Compound	Symmetry	Case	Method	Remark	κ$_l$,b (300 K, BTE, r2SCAN, mass substitution on one element) [W/m·K]	Phonon thermal conductivity in the c direction at 300 K from the BTE with r2SCAN force constants and one element assigned a different mass [W/m·K]
AlMo(BO$_3$)$_2$	R-3	temperature: 300, mass of: Al, mass: 96.0	Boltzmann equation in r2SCAN, with Al's mass set to 96	without scattering by spins	28.44	23.03